DFT results

cubic CsUS3 in Pm-3m, no. 221; r2SCAN+rVV10; electron density of states mass 6.6 m_e; effective density of conduction states at 300 K 4.2e+20 per cm³; distance to the next conduction band of its spin 0.00 eV; hole mass 0.62 m_e; hole density of states mass 3.0 m_e; effective density of valence states at 300 K 1.3e+20 per cm³
triclinic ZnNiF4 in P-1, no. 2; r2SCAN+U; electron density of states mass 0.64 m_e; effective density of conduction states at 300 K 1.3e+19 per cm³; distance to the next conduction band of its spin 0.24 eV; hole mass 7.1 m_e; hole density of states mass 12 m_e; effective density of valence states at 300 K 1e+21 per cm³
Cr2Te4O11 in P21/c; r2SCAN+U; electron density of states mass 9.8 m_e; effective density of conduction states at 300 K 7.7e+20 per cm³; distance to the next conduction band of its spin 0.00 eV; hole mass 10 m_e; hole density of states mass 11 m_e; effective density of valence states at 300 K 8.6e+20 per cm³
monoclinic Cs2CrH4F10 in P21/c, no. 14; r2SCAN+U; electron density of states mass 24 m_e; effective density of conduction states at 300 K 2.9e+21 per cm³; distance to the next conduction band of its spin 0.00 eV; distance to the conduction bottom of the other spin 1.46 eV; hole density of states mass 17 m_e; effective density of valence states at 300 K 1.8e+21 per cm³
monoclinic HS2IO8 in P21/c, no. 14; r2SCAN+rVV10; electron density of states mass 8.4 m_e; effective density of conduction states at 300 K 6.1e+20 per cm³; distance to the next conduction band 0.00 eV; hole mass 5.0 m_e; hole density of states mass 6.4 m_e; effective density of valence states at 300 K 4.1e+20 per cm³
rhombohedral ZrHSeBr in R3m, no. 160; r2SCAN+rVV10; electron density of states mass 4.6 m_e; effective density of conduction states at 300 K 2.5e+20 per cm³; distance to the next conduction band 0.32 eV; hole mass 0.79 m_e; hole density of states mass 3.6 m_e; effective density of valence states at 300 K 1.7e+20 per cm³
CaLaCuTe2Se in Cmcm; r2SCAN+rVV10; electron density of states mass 0.90 m_e; effective density of conduction states at 300 K 2.2e+19 per cm³; distance to the next conduction band 0.23 eV; hole mass 0.81 m_e; hole density of states mass 0.78 m_e; effective density of valence states at 300 K 1.7e+19 per cm³
cubic Fr2KCrH6 in Fm-3m, no. 225; r2SCAN meta-GGA; electron density of states mass 5.2 m_e; effective density of conduction states at 300 K 3e+20 per cm³; distance to the next conduction band of its spin 0.03 eV; hole density of states mass 33 m_e; effective density of valence states at 300 K 4.7e+21 per cm³; distance to the next valence band of its spin 0.00 eV
monoclinic RaGd2F8 in C2/m, no. 12; r2SCAN meta-GGA; electron density of states mass 49 m_e; effective density of conduction states at 300 K 8.5e+21 per cm³; distance to the next conduction band of its spin 0.00 eV; distance to the conduction bottom of the other spin 1.08 eV; hole mass 4.5 m_e; hole density of states mass 3.0 m_e
monoclinic C8H9NO2 in P21/c, no. 14; r2SCAN+rVV10; electron density of states mass 9.8 m_e; effective density of conduction states at 300 K 7.7e+20 per cm³; distance to the next conduction band 0.00 eV; hole mass 4.0 m_e; hole density of states mass 5.1 m_e; effective density of valence states at 300 K 2.9e+20 per cm³
Cs6Au2BrCl3 in C2/m; r2SCAN+rVV10; electron density of states mass 0.73 m_e; effective density of conduction states at 300 K 1.6e+19 per cm³; distance to the next conduction band 0.12 eV; hole mass 6.9 m_e; hole density of states mass 9.5 m_e; effective density of valence states at 300 K 7.3e+20 per cm³
orthorhombic YP3O9 in C2221, no. 20; r2SCAN meta-GGA; electron density of states mass 0.54 m_e; effective density of conduction states at 300 K 1e+19 per cm³; distance to the next conduction band 0.42 eV; hole mass 3.4 m_e; hole density of states mass 8.1 m_e; effective density of valence states at 300 K 5.8e+20 per cm³
triclinic C4H8O2 in P-1, no. 2; r2SCAN+rVV10; electron density of states mass 11 m_e; effective density of conduction states at 300 K 9.7e+20 per cm³; distance to the next conduction band 0.00 eV; hole mass 5.0 m_e; hole density of states mass 7.0 m_e; effective density of valence states at 300 K 4.6e+20 per cm³
CuRhS2 in P21/m; r2SCAN meta-GGA; electron density of states mass 1.0 m_e; effective density of conduction states at 300 K 2.6e+19 per cm³; distance to the next conduction band 0.54 eV; hole mass 1.7 m_e; hole density of states mass 6.1 m_e; effective density of valence states at 300 K 3.8e+20 per cm³
tetragonal LiPuOSe in P4/nmm, no. 129; r2SCAN meta-GGA; electron density of states mass 3.5 m_e; effective density of conduction states at 300 K 1.7e+20 per cm³; distance to the next conduction band of its spin 0.00 eV; distance to the conduction bottom of the other spin 1.30 eV; hole mass 9.0 m_e; hole density of states mass 7.9 m_e
monoclinic C32H22CuF2N6S4 in C2/m, no. 12; r2SCAN+rVV10; electron density of states mass 8.2 m_e; effective density of conduction states at 300 K 5.9e+20 per cm³; distance to the next conduction band of its spin 0.53 eV; distance to the conduction bottom of the other spin 0.54 eV; hole density of states mass 9.2 m_e; effective density of valence states at 300 K 7e+20 per cm³